{"formula": "monoclinic PtPdSe₄", "sg": "P2₁/c", "case": "(001) surface, t_film = 11.8 Å", "xc": "HSE06@PBE", "computed E_g [eV]": 0.7}
{"formula": "Ni2TlS2", "case": "(101) film, about 7 Å thick, with O for the outermost S", "xc": "DFT (PBEsol)", "mean NN distance [Å]": 2.125, "vertical distance between the top and bottom atoms [Å]": 5.701, "distance from a substituted site to the nearest host atom in the film [Å]": 1.876}